First-principles data

a-Si<sub>0.87</sub>B<sub>0.13</sub>O<sub>1.935</sub> was studied in r²SCAN with HSE06's shift (remark: a learned potential made the glass), where its calculated E<sub>g</sub> (Tauc) equals 8.22 eV and its RI at 633 nm equals 1.461.
amorphous Si21Ge15Te56Se8 was studied in r²SCAN with HSE06's shift (remark: a learned potential made the glass; this method failed a lab check: Tauc gap, between like materials), where its calculated E<sub>g</sub> (Tauc) equals 0.984 eV.
a-Zn<sub>0.52</sub>Ge<sub>0.28</sub>W<sub>0.2</sub>O<sub>1.68</sub> was studied in r²SCAN with HSE06's shift (remark: a learned potential made the glass), where its calculated E<sub>g</sub> (Tauc) equals 4.11 eV and its RI at 633 nm equals 1.907.
amorphous Ti68Nb32 oxide was studied in r²SCAN with HSE06's shift (remark: a learned potential made the glass), where its calculated E<sub>g</sub> (Tauc) equals 4.07 eV and its RI at 633 nm equals 2.346.
a-Si<sub>0.66</sub>Ti<sub>0.25</sub>Sr<sub>0.09</sub>O<sub>1.91</sub> was studied in r²SCAN with HSE06's shift (remark: a learned potential made the glass), where its calculated E<sub>g</sub> (Tauc) equals 4.79 eV and its RI at 633 nm equals 1.675.
a-S<sub>16</sub>Sb<sub>60</sub>Si<sub>7</sub>Te<sub>17</sub> was studied in r²SCAN with HSE06's shift (remark: a learned potential made the glass; this method failed a lab check: Tauc gap, between like materials), where its calculated E<sub>g</sub> (Tauc) equals 0.382 eV.
amorphous Si91Al9 oxynitride with 22% N was studied in r²SCAN with HSE06's shift (remark: a learned potential made the glass), where its calculated E<sub>g</sub> (Tauc) equals 5.77 eV and its RI at 633 nm equals 1.606.
a-Si<sub>0.53</sub>Y<sub>0.25</sub>Al<sub>0.22</sub>O<sub>1.765</sub> was studied in r²SCAN with HSE06's shift (remark: a learned potential made the glass), where its calculated E<sub>g</sub> (Tauc) equals 6.39 eV and its RI at 633 nm equals 1.664.
amorphous Zr90La10 oxynitride with 50% N was studied in r²SCAN with HSE06's shift (remark: a learned potential made the glass), where its calculated E<sub>g</sub> (Tauc) equals 2.98 eV and its RI at 633 nm equals 2.588.
amorphous Zn50Si30W20 oxide was studied in r²SCAN with HSE06's shift (remark: a learned potential made the glass), where its calculated E<sub>g</sub> (Tauc) equals 4.43 eV and its RI at 633 nm equals 1.779.
a-Al<sub>0.4</sub>Si<sub>0.4</sub>Y<sub>0.2</sub>O<sub>x</sub>N<sub>y</sub> (N/(N+O) = 0.3) was studied in r²SCAN with HSE06's shift (remark: a learned potential made the glass), where its calculated E<sub>g</sub> (Tauc) equals 4.88 eV and its RI at 633 nm equals 1.816.
Within r²SCAN with HSE06's shift, a-Ga<sub>13</sub>Ge<sub>25</sub>Se<sub>62</sub> (remark: a learned potential made the glass; this method failed a lab check: Tauc gap, between like materials) is found to have a calculated E<sub>g</sub> (Tauc) of 1.53 eV.